ScTa$_5$ (#189), pressure: 1 GPa by LDA (remark: doubtful: it includes the strain energy of another functional's geometry) -> enthalpy with the Cm phase taken as zero 72.18 meV atom⁻¹